DFT results

Task: estimate the DFT-r2SCAN result for AgCu3 [No. 11].
Answer: ρλ figure of merit along the worst transport axis 8.56 ×10⁻¹⁶ Ω m²

Q: What does DFT-r2SCAN give for ZnPd7 [No. 139]?
A: The ρλ figure of merit along the worst transport axis is 12.1 ×10⁻¹⁶ Ω m².

Q: What does DFT-r2SCAN give for ZnNb3Ta4 [No. 123]?
A: The ρλ figure of merit along the worst transport axis is 16.4 ×10⁻¹⁶ Ω m².

Task: estimate the DFT-r2SCAN result for ZnCu3Ti [No. 63].
Answer: ρλ figure of merit along the worst transport axis 38.8 ×10⁻¹⁶ Ω m²

Task: estimate the DFT-r2SCAN result for Zn2Ni9Ge [No. 123].
Answer: ρλ figure of merit along the worst transport axis 16.2 ×10⁻¹⁶ Ω m² and current spin polarization 19 %

Q: What does DFT-r2SCAN give for Pt2Rh3V4 [No. 12]?
A: The ρλ figure of merit along the worst transport axis is 24.6 ×10⁻¹⁶ Ω m².

Task: estimate the DFT-r2SCAN result for Ni9Mn2Cr [No. 123].
Answer: ρλ figure of merit along the worst transport axis 17.6 ×10⁻¹⁶ Ω m² and current spin polarization 9 %

Q: What does DFT-r2SCAN give for In3Ni12W [No. 123]?
A: The ρλ figure of merit along the worst transport axis is 75.3 ×10⁻¹⁶ Ω m² and the current spin polarization is 21 %.

Q: What does DFT-r2SCAN give for Hf3Ni12Zn [P4/mmm]?
A: The ρλ figure of merit along the worst transport axis is 155 ×10⁻¹⁶ Ω m² and the current spin polarization is -5 %.

Task: estimate the DFT-r2SCAN result for SnAu9 [No. 12].
Answer: ρλ figure of merit along the worst transport axis 13.5 ×10⁻¹⁶ Ω m²

Q: What does r²SCAN+rVV10 give for Sc2SbTe [No. 160]?
A: The ρλ figure of merit along the worst transport axis is 46.7 ×10⁻¹⁶ Ω m².

Task: estimate the DFT-r2SCAN result for AlGa2Mg6 [No. 12].
Answer: ρλ figure of merit along the worst transport axis 11.4 ×10⁻¹⁶ Ω m²